{"formula": "Sr3As2", "sg": "P-3m1", "xc": "PET-OMat-S (machine-learned potential)", "remark": "doubtful: it relaxed to a cell whose proportions differ from the given one's by over 8%", "cell volume per atom [Å³ per atom]": 34.3}
{"formula": "monoclinic HfSi2O6", "sg": "C2/c, monoclinic", "case": "neutral oxygen vacancy (site 1 of 3), supercell of 36 atoms", "xc": "DFT-HSE06", "maximum host-atom displacement [angstrom]": 0.232}
{"formula": "triclinic ordered LiSi0.5Ge1.5As3", "sg": "P1, triclinic", "xc": "DFT (LDA)", "remark": "doubtful: it includes the strain energy of another functional's geometry", "enthalpy of formation [eV/atom]": -0.13}
{"formula": "WGeAs", "sg": "C2/m", "xc": "DFT-r2SCAN", "enthalpy of formation [eV/atom]": -0.01}
{"formula": "Pt2NiZn", "sg": "P4/mmm", "case": "Cu substituting for Ni, 1 in 8", "xc": "MACE-MPA-0 (machine-learned potential)", "substitutional energy [eV]": -0.23}
{"formula": "monoclinic Fe6Co2PdPtNi2", "sg": "Cm, monoclinic", "xc": "GAM", "remark": "doubtful: it includes the strain energy of another functional's geometry", "ΔE_mix vs. Amm2 Fe3CoPtNi and Amm2 Fe3CoPdNi [meV/atom]": -2.568}
{"formula": "Zr6CoSn2", "sg": "P-62m", "case": "neutral Zr-on-Sn antisite, 27-atom cell, from the pure elements", "xc": "MACE-MPA-0 (machine-learned potential)", "formation enthalpy [eV]": 2.11}
{"formula": "monoclinic Zr2TiS4Se2", "sg": "Cm, monoclinic", "xc": "PET-OMat-S+D3(BJ) (machine-learned potential)", "lowest ω_opt(Γ) (< 0 if imaginary) [1/cm]": 38.87}
{"formula": "orthorhombic InGa3Al2N6", "sg": "C222, orthorhombic", "case": "neutral indium-on-gallium antisite defect (site 2 of 2), 24-atom cell, chemical potentials of the pure elements", "xc": "DFT-HSE06", "remark": "doubtful: it includes the strain energy of another functional's geometry", "formation enthalpy [eV]": 1.65}
{"formula": "beta-CrAsO4", "case": "lead-on-chromium substitution, substitution level 1/8", "xc": "DFT-r2SCAN", "unit-cell edge length a [angstrom]": 9.064, "b [angstrom]": 6.414, "length of lattice vector c [angstrom]": 4.825, "mean dopant–neighbour distance over the 6 closest atoms [angstrom]": 2.295, "relative variation of the volume per atom [%]": 4.292}
{"formula": "rhombohedral ordered In0.25Ga0.75N", "sg": "R3m, rhombohedral", "case": "neutral gallium vacancy (site 1 of 3), supercell of 32 atoms", "xc": "DFT-PBEsol", "remark": "doubtful: the moment doesn't fit the electron count, so bands are partly filled on this k-mesh", "net spin magnetic moment per cell [Bohr magnetons]": 2.747, "highest spin magnetic moment among all atomic sites [Bohr magnetons]": 0.439}
{"formula": "BaGa", "sg": "I4/mmm", "case": "neutral C interstitial, 64-atom cell, Ba-rich", "xc": "DFT-r2SCAN", "formation enthalpy [eV]": 1.25}
{"formula": "monoclinic Sc6PAs5", "sg": "C2/m, monoclinic", "xc": "DFT-r2SCAN", "calculated E_g [eV]": 0.00}
{"formula": "(100)-oriented monoclinic TiTa2Nb2 surface", "sg": "C2/m, monoclinic", "case": "thickness t = 13.4 Å", "xc": "DFT (LDA)", "remark": "doubtful: it includes the strain energy of another functional's geometry", "surface energy [J/m²]": 3.09}
{"formula": "trigonal PtNiCu2Al6", "sg": "P3m1, trigonal", "case": "neutral copper vacancy (next to 8 Al and 3 Pt), 30-atom cell, chemical potentials of the pure elements", "xc": "MS1", "remark": "doubtful: it includes the strain energy of another functional's geometry", "formation enthalpy [eV]": 0.85}
{"formula": "La3SnO3", "sg": "P-1", "case": "S substituting for O (site 3 of 3), 1 in 12", "xc": "DFT-r2SCAN", "remark": "doubtful", "substitutional energy [eV]": 2.37}
{"formula": "CsHSe", "sg": "R3m", "case": "Sb substituting for Se, 1 in 16", "xc": "DFT-r2SCAN", "remark": "doubtful: the result may have an error that comes from the set-up or the analysis", "highest spin magnetic moment among all atomic sites [Bohr magnetons]": 0.066}
{"formula": "monoclinic ordered Si0.5Sn0.5", "sg": "Cm, monoclinic", "case": "gallium-on-tin substitution (next to 4 Si), 6.25% Ga doping", "xc": "DFT-r2SCAN", "DOS within ~0.4 eV of E_F [states/eV per atom]": 0.112}
{"formula": "(010)-oriented monoclinic ordered In0.2Ga0.8As surface", "sg": "Cm, monoclinic", "case": "thickness t = 4.1 Å", "xc": "r2SCAN+D3(BJ)", "calculated minimum vertical band gap [eV]": 2.030, "expt.": "In0.2Ga0.8As (alloy, F-43m): band gap 1.13 eV (film, 300 K, direct, epitaxial single crystal on (100) GaAs, n = 1e17 to 1e18 cm-3, electroreflectance)"}
{"formula": "SrCaRuCuO6", "sg": "R3", "xc": "optB88-vdW", "remark": "doubtful: it includes the strain energy of another functional's geometry", "enthalpy of formation [eV/atom]": -2.03}
{"formula": "rhombohedral Mg3CdZn2S6", "sg": "R3m, rhombohedral", "case": "neutral zinc vacancy (site 2 of 2), supercell of 48 atoms", "xc": "DFT-r2SCAN", "mean outward displacement of first-shell atoms from the defect site [angstrom]": 0.111, "maximum host-atom displacement [angstrom]": 0.272}
{"formula": "cubic NbC", "xc": "DFT-HSE06", "DOS within ~0.4 eV of E_F [states/eV per atom]": 0.282}
{"formula": "tetragonal Zn2GeTe4", "sg": "I-42m, tetragonal", "xc": "PET-OMAD-S (machine-learned potential)", "remark": "without LO-TO splitting", "top zone-centre optical mode [1/cm]": 219}
{"formula": "hexagonal SiO2", "sg": "P6322, hexagonal", "case": "bromine-on-oxygen substitution (site 1 of 2), substitution level 1/24", "xc": "DFT-r2SCAN", "substitutional energy [eV]": 5.75}
{"formula": "MgTl2Cl4", "sg": "C2/m", "case": "(110) surface, 10.8 Å film", "xc": "HISS", "IP [eV]": 7.14}
{"formula": "tetragonal Pt5AlSn", "sg": "P4/mmm, tetragonal", "case": "neutral hydrogen interstitial defect, 28-atom cell, chemical potentials of the pure elements", "xc": "DFT-r2SCAN", "formation enthalpy [eV]": 0.01}
{"formula": "monoclinic InGaAlP3", "sg": "P21, monoclinic", "case": "neutral phosphorus vacancy (next to 1 Al, 2 Ga and 1 In), supercell of 24 atoms", "xc": "DFT (LDA)", "remark": "doubtful", "net spin magnetic moment per cell [Bohr magnetons]": 0.000, "highest spin magnetic moment among all atomic sites [Bohr magnetons]": 0.000}
{"formula": "rhombohedral MgPSe3", "sg": "R-3, rhombohedral", "case": "atomically thin sheet, 3 monolayers", "xc": "MVS", "effective mass of electrons [m_0]": 0.43}
{"formula": "(10-10)-oriented trigonal Cs2CaCdI6 surface", "sg": "P-3m1, trigonal", "case": "thickness t = 7.1 Å", "xc": "DFT-HSE06", "calculated E_g [eV]": 3.71}
{"formula": "orthorhombic SrSbO2Cl", "sg": "Cmcm, orthorhombic", "xc": "DFT (LDA)", "calculated minimum vertical band gap [eV]": 3.238}
{"formula": "rock-salt SrO", "sg": "Fm-3m, cubic", "case": "iridium-on-strontium substitution, substitution level 1/27", "xc": "DFT-PBEsol", "net spin magnetic moment per cell [Bohr magnetons]": 1, "highest spin magnetic moment among all atomic sites [Bohr magnetons]": 0.727}
{"formula": "monoclinic ordered Hf0.75Ti0.25S1.25Se0.75", "sg": "Cm, monoclinic", "case": "bromine-on-selenium substitution (next to 2 Hf and 1 Ti), substitution level 1/9", "xc": "optB88-vdW", "remark": "doubtful: it includes the strain energy of another functional's geometry", "substitutional energy [eV]": -0.76}